First-principles data

AuSnGeTe3 (space group P2_1/m, #11) by r2SCAN+rVV10 → atomic volume 27.7 Å³ per atom
SrCaZn (space group P4/mmm) by r²SCAN → reflectance at 450 nm 56 %, reflectance at 550 nm 73 %, reflectance at 633 nm 73 %, reflectance at 650 nm 72 %